Computed values

Within r2SCAN meta-GGA, SrCdOS (P63mc) (at 300 K) is found to have a lattice thermal conductivity of 4.7 W m-1 K-1, an isotopically pure κph of 4.8 W m-1 K-1, a lattice thermal conductivity at a grain size of 100 nm of 3.2 W m-1 K-1, a lattice component of thermal diffusivity of 2.7 mm²/s, a volumetric heat capacity at constant volume of 1.73 MJ/(m³ K) and an anharmonic linewidth/frequency (heat-capacity-weighted, %) of 2.5.